Simulation summary

Compound; Symmetry; System; Theory; Work function [eV]
Hf5TaFe4 intermetallic; #123; (101)-oriented surface, 9.2 Å film; optB88-vdW; 3.49